Simulation summary

amorphous InGaZnO4 with a low mass density of 4.75 g cm⁻³, O atom (bonded to 1 In and 2 Ga; 2.09 Å from the defect) at an O vacancy (charge +2; the missing O was bonded to 2 In, 1 Ga and 1 Zn; nearest metals Ga at 2.1 Å, In at 2.2 Å, In at 2.7 Å, Zn at 2.9 Å and Ga at 3.1 Å) | HSE06 on r²SCAN geometries (remark: such values missed their lab check; a learned potential made the glass; includes a lasting rearrangement of the glass) | ¹⁷O quadrupole coupling C_Q (eQV_zz/h): 5.27 MHz